Formula, Case, Theory, Remark, Result
•Ge≡Ge3 defect near the HfO2/Ge(001) interface, "0.6 Å into the Ge from interface 2, the lower (001) face of Ge against HfO2", hybrid DFT (HSE06), one site in one model; one charge is only metastable; this method failed its lab check on Si and SiC, vertical level above valence band of Ge (charge +1 to 0) 0.14 eV; relaxation energy after the vertical transition (charge +1 to 0) 0.42 eV; mass-weighted displacement ΔQ between the charge states (+1/0) 5.0 amu^½ Å
interstitial H near the GeO2/Ge(001) interface, "0.8 Å into the amorphous GeO2 from interface 1, bonded to 1 O at charge +1, bonded to 1 O at charge -1", hybrid DFT (HSE06), "one site in one model; a metastable level; includes a wider rearrangement of the stack; the H stays a proton, with its electrons on the stack's own atoms; this method missed its lab check; includes rebonding", vertical level above valence band of Ge (charge -1 to 0) -0.07 eV; relaxation energy after the vertical transition (charge -1 to 0) 0.45 eV; mass-weighted displacement ΔQ between the charge states (0/-1) 7.3 amu^½ Å